Compound, System, Functional, DOS within ~0.2 eV of E_F [states/eV per atom]
B2 FeSi(110) slab, 9.7 Å film, rMS-RPBEl, 0.345